Computed values

Task: estimate the HSE06@PBE result for LiBiS2 (R-3m).
Answer: computed band-gap energy 1.99 eV

Task: estimate the DFT-PBE result for HfZrO4 (110) (I41/a) (7.1 Å thick film).
Answer: computed band-gap energy 3.55 eV

Task: estimate the PW91 result for the (110) surface of TiCoCuAl (P4mm) (9.9 Å film).
Answer: computed band-gap energy 0.00 eV

Q: What does DFT (r2SCAN) give for SnSiGe2 (100) (Pmn21) (hydrogen-terminated film, 6.2 Å thick)?
A: The computed band-gap energy is 1.64 eV.